Calculated properties

(benzene)(1,3-cyclohexadiene)ruthenium adsorbed on Mo(110), with half a layer of O in threefold hollows (2×1), non-dissociative adsorption, θ = 0.89 nm⁻² by r²SCAN+rVV10 (remark: partly dissociated, with a bond stretched by over 18%; at best metastable, as a reacted form is lower in r2SCAN+rVV10) -> deformation energy of the surface 0.43 eV, deformation energy of the adsorbate 3.53 eV, interaction energy of the deformed adsorbate and surface -5.05 eV, nonlocal dispersion term of the adsorption energy -1.10 eV
atomic O adsorbed on α-cristobalite SiO2(101) with 4.9 Si-H per nm², coverage 0.61 per nm² by r²SCAN+rVV10 (remark: at best metastable, as a reacted form is lower in r2SCAN+rVV10; a bond of the surface opens) -> deformation energy of the surface 3.48 eV, interaction energy of the deformed adsorbate and surface -4.74 eV, nonlocal dispersion term of the adsorption energy -0.08 eV, zero-point energy change on adsorption 0.10 eV, highest harmonic wavenumber of the adsorbate 939 cm-1